First-principles data

monoclinic LaTlInBiSe4 (#10) / rSCAN (remark: doubtful: it includes the strain energy of another functional's geometry) / energy relative to the composition-weighted average of LaIn2BiSe4 and LaTl2BiSe4 in their P2/m forms: 5.216 meV/atom